| crystal | symmetry | case | theory | remark | result |
|---|---|---|---|---|---|
| BiSbTe | Pnma, orthorhombic | neutral bismuth-on-tellurium antisite defect (Bi(Te)), supercell size: 24 atoms | DFT (LDA) | - | computed energy of the lowest unoccupied state relative to the highest occupied state 0.000 eV |
| La3IrO7 | Cmcm, orthorhombic | rhodium substitutional on iridium (Rh(Ir)), substituted fraction x = 1/4 | DFT-PBEsol | - | electronic density of states near the Fermi level (within about 0.4 eV) 0.404 states/eV per atom; DOS spin polarization near E_F -34.02 %; net spin magnetic moment per cell 7.589 μB; maximum local spin moment 0.958 μB |
| Ta7Mo | P2/m, monoclinic | tungsten substitutional on tantalum (W(Ta)) (site 2 of 4), substituted fraction x = 1/28 | r2SCAN+SOC | - | substitution energy -0.09 eV |
| Na2PdH4 | I4/mmm, tetragonal | neutral vacant sodium site (Va(Na)), 28-atom simulation cell, with respect to the elemental phases | SevenNet-l3i5+D3(BJ) (machine-learned potential) | - | defect formation energy 2.17 eV |
| LiAuH2 | R-3m, rhombohedral | - | r2SCAN+D3(BJ)-ATM | - | hole eff. mass (directional harmonic avg.) 0.115 m_0 |
| Zr3ScIr6In4 | Pm, monoclinic | - | DFT-HSE06 | - | computed energy gap 0.00 eV |
| moly disilicide | Pnma, orthorhombic | (001) surface, 16.7-Å-thick slab | DFT-r2SCAN | - | computed energy gap 0.00 eV |
| Hf2ZnN | R-3m, rhombohedral | (11-20) surface, 4.8-Å-thick slab | DFT (LDA) | doubtful: it includes the strain energy of another functional's geometry | surface formation energy 2.56 J m⁻² |
| Ti3Ni2 | P4/mmm, tetragonal | (101) surface, 8.7-Å-thick slab | DFT-PBEsol | - | electronic density of states near the Fermi level (within about 0.2 eV) 1.239 states/eV per atom; DOS spin polarization near E_F 3.50 %; maximum local spin moment 0.901 μB |
| BeCd3O4 | Pmn2_1, orthorhombic | copper substitutional on cadmium (Cu(Cd)) (site 2 of 2), substituted fraction x = 1/12 | DFT-HSE06 | doubtful: it includes the strain energy of another functional's geometry | substitution energy 1.24 eV |
| Co2Pt | C2/m, monoclinic | (100) surface, 7.7-Å-thick slab | PBEsol+DMFT | - | largest long-lived d-shell local moment in the paramagnetic state 1.573 μB; largest equal-time local magnetic moment of any d shell 1.898 μB; quasiparticle mass renormalization 3.242 |
| PdCuP2O7 | C2, monoclinic | neutral vacant oxygen site (Va(O)) (site 4 of 4), 33-atom simulation cell, with respect to the elemental phases | DFT-HSE06 | not the ground state; doubtful: it includes the strain energy of another functional's geometry | defect formation energy 3.41 eV |
| MgScPd4Sn2 | R-3m, rhombohedral | (11-20) surface, 11.4-Å-thick slab | v2-sregTM | - | electronic density of states near the Fermi level (within about 0.2 eV) 0.473 states/eV per atom |
| Hf4CN | I4_1md, tetragonal | (110) surface, 10.7-Å-thick slab | DFT-HSE06 | - | work function φ 3.38 eV |
| BaPbHgO2Br2 | Cm | - | DFT-HSE06 | - | a 12.04 Å; length of lattice vector b 4.161 Å; c-axis length 8.426 Å |
| MgGaAlSe2Te2 | P1, triclinic | antimony substitutional on selenium (Sb(Se)) (site 1 of 2), substituted fraction x = 1/10 | DD-r2SCANH | - | computed largest gap near E_F 1.766 eV; computed energy of the lowest unoccupied state relative to the highest occupied state 1.766 eV; net spin magnetic moment per cell 1 μB; maximum local spin moment 0.359 μB |
| Th2Pd2In | P4/mbm, tetragonal | (100) surface, 11.7-Å-thick slab | DFT-HSE06 | - | work function φ 3.11 eV |
| Mg2Au3Bi | P4/mmm, tetragonal | germanium substitutional on bismuth (Ge(Bi)), substituted fraction x = 1/4 | DFT-PBEsol | - | substitution energy 0.27 eV |
| Ca2SnO4 | Imma | V substituting for Sn, 1 in 4 | DFT (LDA) | - | net spin magnetic moment per cell 1 μB; maximum local spin moment 1.081 μB |
| In4Ga4P3As5 | Pm, monoclinic | silicon substitutional on arsenic (Si(As)) (site 3 of 5), substituted fraction x = 1/10 | DFT-HSE06 | doubtful | substitution energy 1.90 eV |
| In2Al3P4Sb | R3m | (11-20) surface, 8.2 Å film | DFT-PBEsol | - | VBM depth below vacuum 5.18 eV |
| dithallium oxide | R-3m, rhombohedral | atomically thin sheet, 1-layer-thick film | DFT (LDA) | - | hole eff. mass (directional harmonic avg.) 0.211 m_0 |
| RuPtNi2Al4 | P4/mmm | neutral Ni vacancy (site 1 of 2), 32-atom cell | DFT-r2SCAN | - | electronic density of states near the Fermi level (within about 0.4 eV) 0.353 states/eV per atom |
| Mo4GaGeC2 | P-6m2, hexagonal | (11-20) surface, 6.2-Å-thick slab | r2SCAN+SOC | - | electronic density of states near the Fermi level (within about 0.2 eV) 0.690 states/eV per atom |
| V11Pt | Immm | (001) surface, 6.2 Å film | HSEsol | - | computed energy gap 0.00 eV |
| Y3Sc2 | R-3m | (11-20) surface, 6.8 Å film | r2SCAN+SOC | - | electronic density of states near the Fermi level (within about 0.2 eV) 2.082 states/eV per atom |
| Au5Zn2 | C2/c | - | GAM | - | computed energy gap 0.00 eV |
| Hf2CSn | R-3m, rhombohedral | zirconium substitutional on hafnium (Zr(Hf)), substituted fraction x = 1/14 | optB88-vdW | - | electronic density of states near the Fermi level (within about 0.4 eV) 0.449 states/eV per atom |
| CaNi4Si6 | I-42m, tetragonal | antimony substitutional on silicon (Sb(Si)) (8-fold site), substituted fraction x = 1/18 | DFT-r2SCAN | - | electronic density of states near the Fermi level (within about 0.4 eV) 0.339 states/eV per atom |
| 24R-SiC | R3m | Li substituting for Si (site 4 of 8), 12.5% Li | SCAN | - | net spin magnetic moment per cell 0.993 μB; maximum local spin moment 0.292 μB |
| LaRhGa | P-62m, hexagonal | - | DFT-PBEsol | - | bulk modulus K 93 GPa |
| MnPt14Pd | P4/mmm, tetragonal | neutral vacant platinum site (Va(Pt)) (site 4 of 5), supercell size: 32 atoms | DFT-PBEsol | - | electronic density of states near the Fermi level (within about 0.4 eV) 1.304 states/eV per atom; DOS spin polarization near E_F 9.99 %; maximum local spin moment 3.689 μB |